Computed values

Formula  Symmetry  System  Theory  Remark  Result  measured
tetragonal ordered Mg0.5Zn0.5O  P-4m2  -  hybrid DFT (HSE06)  -  net spin moment 0.00 Bohr magnetons per atom  -
KTiOF3  Ama2  -  r²SCANh  without LO-TO splitting  ω_max(Γ) 773 cm^-1  -
D03 Cu3Sn  -  -  DFT (r2SCAN)  -  ΔE_f 0.09 eV/atom  Cu3Sn (phase not stated): formation enthalpy -8 kcal/mol (298 K)
CuCo2P2N5  Cmc21  -  r²SCAN+rVV10  -  density ρ 5.26 g/cc; energy relative to competing phases -22 meV per atom; cohesive energy per atom 4.81 eV/atom  -
monoclinic ordered Mn2Ga0.5Al2.5  C2/m  -  DFT (r2SCAN)  -  K_0 92 GPa  -
monoclinic Tl3InTeSe3  Cm  temperature: 600, bands: hse06, carriers: electrons, doping: 19  strained cells' levels (r²SCAN, without spin-orbit coupling)  -  electron deformation potential 1.1 eV  -
monoclinic AlNOF4  P21  -  r²SCAN+rVV10  -  density ρ 2.85 g/cc; energy relative to competing phases -18 meV per atom; cohesive energy per atom 4.60 eV/atom  -
tetragonal PaAsSe  P4/nmm  -  r²SCAN+rVV10  -  ΔE_f -1.33 eV/atom  -
tetragonal ZnBe2O3  I-4m2  -  DD-RSH-CAM with spin-orbit coupling  -  calculated excess of the smallest direct bandgap over the fundamental bandgap at the DD-RSH-CAM level 0.00 eV  -
triclinic KSbP2S6  P1  (001) slab  DFT (r2SCAN)  -  surface energy per unit area 0.02 J/m2  -
tetragonal FeAlN2  P-4m2  (101) slab  DFT (r2SCAN)  may be polar  surface energy per unit area 2.22 J/m2  -
Sn2BNSe2  P21  (100) surface  r²SCAN+rVV10  -  surface energy per unit area 0.15 J/m2  -